Simulation summary

We ran r2SCAN on Sc2CoIn in Fm-3m, No. 225 and found that its maximum local magnetic moment is 1.79 μ_B, its magnetization is 0.00 T, its magnitude of the spin polarisation of the Fermi-level density of states is 0.00 % and its min(E_non-FM) − EFM is -19 meV per magnetic atom. When Cu2NiMn3O8 in R-3m is calculated with r2SCAN, the maximum local magnetic moment is 2.68 μ_B, the magnetization is 0.58 T and the min(E_non-FM) − EFM is -39 meV per magnetic atom. When CuNi0.5Mn1.5O4 (alloy, spinel) is measured, the saturation moment per atom is 0.45 μB (4.2 K). When ZnRuO4 in P21/c, No. 14 is calculated with r2SCAN, the maximum local magnetic moment is 0.78 μ_B, the magnetization is 0.00 T, the magnitude of the spin polarisation of the Fermi-level density of states is 0.00 % and the min(E_non-FM) − EFM is -55 meV per magnetic atom. When CrSI in Pmmn, No. 59 is calculated with r²SCAN+rVV10 (remark: the magnetic order is undecided), the maximum local magnetic moment is 2.80 μ_B, the magnetization is 0.46 T and the min(E_non-FM) − EFM is 0.0 meV per magnetic atom. When beta-CoSn3 is calculated with r2SCAN, the maximum local magnetic moment is 0.99 μ_B, the magnetization is 0.00 T, the magnitude of the spin polarisation of the Fermi-level density of states is 0.00 % and the min(E_non-FM) − EFM is -30 meV per magnetic atom. We ran r2SCAN on Fe5Al2Si in I4/mmm, No. 139 and found that its maximum local magnetic moment is 2.60 μ_B, its magnetization is 0.00 T, its magnitude of the spin polarisation of the Fermi-level density of states is 0.00 % and its min(E_non-FM) − EFM is -31 meV per magnetic atom. When CaFe(CO3)2 in P-1, No. 2 is calculated with r²SCAN+U, the maximum local magnetic moment is 3.49 μ_B, the magnetization is 0.00 T and the min(E_non-FM) − EFM is -2 meV per magnetic atom. When NdGa in Cmcm, No. 63 is calculated with r²SCAN+rVV10 (remark: 4f moments left out; the magnetic order is undecided), the maximum local magnetic moment is 0.10 μ_B, the magnetization is 0.07 T and the magnitude of the spin polarisation of the Fermi-level density of states is 39 %.